Calculations on ZrNb2C3 (space group Immm) with r2SCAN yield a bulk modulus of 284 GPa.

Calculations on Ca4O3F2 (space group C2/m) with r2SCAN yield a bulk modulus of 85 GPa.

With r2SCAN, we obtain for Y2CuAl8 (space group P4/mmm) a bulk modulus of 82 GPa.

With r2SCAN, we obtain for MgCu4Si2 (space group R-3m) a bulk modulus of 103 GPa.